First-principles data

Q: What does r2SCAN+rVV10 give for HgGeS (space group P3m1)?
A: The constant-volume specific heat capacity at 298 K is 0.231 kJ/(kg K).

Task: estimate the r2SCAN result for tetragonal BeCdSi2P4 (space group I-4).
Answer: constant-volume specific heat capacity at 298 K 0.535 kJ/(kg K)

Q: What does r2SCAN give for Ca2NH (space group Fd-3m)?
A: The constant-volume specific heat capacity at 298 K is 0.792 kJ/(kg K).

Q: What does r2SCAN give for rhombohedral Sm4Ge3S12 (space group R3c)?
A: The constant-volume specific heat capacity at 298 K is 0.355 kJ/(kg K).